| Compound | Symmetry | Theory | Density [g/cm3] | Energy above the convex hull of competing phases [meV per atom] | Cohesive energy per atom [eV per atom] |
|---|---|---|---|---|---|
| BaAlI7 | P-42_1m, No. 113 | r2SCAN+rVV10 | 3.82 | 62 | 2.77 |